First-principles data

## rhombohedral SnAs₂Te₄ in R3m
r²SCAN+rVV10 results
formation energy per atom: -0.06 eV per atom

## cubic Tl2HfCl6 in Fm-3m
DFT-PBE results
formation energy per atom: -1.57 eV per atom

## tetragonal potassium mercury tin selenide K₂HgSnSe₄ in I-42m
r²SCAN+rVV10 results
formation energy per atom: -0.88 eV per atom

## Cr2CClF in P2/m
r²SCAN+rVV10 results
formation energy per atom: -1.27 eV per atom

## monoclinic Ge₅B₂O₁₃ in C2
DFT-PBE results
formation energy per atom: -1.75 eV per atom

## NiRh2 in Immm
DFT-PBE results
formation energy per atom: 0.03 eV per atom

## orthorhombic gadolinium copper oxide Gd₃CuO₆ in Cmc2₁
DFT (r2SCAN) results
formation energy per atom: -2.91 eV per atom

## tetragonal Lu₂Y₂AgAu₃ intermetallic in I-4m2
DFT (r2SCAN) results
formation energy per atom: -0.77 eV per atom